- Zn2Rb2AsP (P-6m2), (1,1) superlattice: PBEsol ρ 4.234 g/cm^3, mean NN distance 2.786 Å, unit-cell edge length a 4.143 Å, lattice parameter c 10.76 Å, average distance from P to its 3 nearest neighbors 2.392 Å, average distance from As to its 3 nearest neighbors 2.392 Å
- Au2Cu2Cd2Pd (Pmm2), (1,1) superlattice: PBEsol volume per atom 17.1 A^3/atom
- GaCo2BaAs (Cmme), (2,2) superlattice: PBEsol magnetic moment 0.02 μB/atom
- Al4IrCu (Pmmn), (2,2) superlattice: HSE06 DOS near EF (about ±0.4 eV) 0.327 states/eV per atom
- Cd2Sn2SeSTe2 (Pm): r2SCAN+rVV10 formation energy per atom -0.43 eV atom⁻¹
- WBC (P2/m), (1,1) superlattice: r2SCAN DOS near EF (about ±0.4 eV) 0.289 states/eV per atom
- Cs2Au2TeSe (C2/m), 2 + 2 superlattice: HSE06 ρ 5.756 g/cm^3, mean NN distance 2.890 Å, unit-cell edge length a 8.845 Å, b-axis length 7.552 Å, lattice parameter c 14.96 Å, angle β between the conventional lattice vectors a and c 90.18 degrees
- RuSi2 (P4/mmm): SCAN formation energy per atom -0.46 eV atom⁻¹; vs experimental value: RuSi2 (phase not stated): formation enthalpy -16 kcal/mol (298 K)
- MgMnMo2O8 (P2), 1 + 1 superlattice: WC (remark: doubtful: it includes the strain energy of another functional's geometry) formation energy per atom -2.10 eV atom⁻¹
- AuAgK2Rb2P2 (Pm), (2,2) superlattice: PBEsol formation energy per atom -0.39 eV atom⁻¹
- RhCo2Ti (P4/mmm): LDA volume per atom 11.6 A^3/atom
- SnCdPb2Se2S2 (Pm), (1,1) superlattice: LDA (remark: doubtful: it includes the strain energy of another functional's geometry) formation energy per atom -0.50 eV atom⁻¹
- In4P2AsSb (I-4): r2SCAN volume per atom 28.6 A^3/atom
- Pb2Hf (Cmcm): LAK (remark: doubtful: it includes the strain energy of another functional's geometry) formation energy per atom 0.32 eV atom⁻¹
- bct Sn (I4/mmm): r2SCAN c33 66.39 GPa, c44 9.50 GPa, polycrystalline Poisson's ratio ν (Hill average) 0.400; vs experimental value: Sn (I41/amd): Poisson's ratio 0.33 (293 K, annealed)
- ZnHg2SSe2 (Cmc21): GW (G₀W₀@r2SCAN) calculated band gap Eg 0.53 eV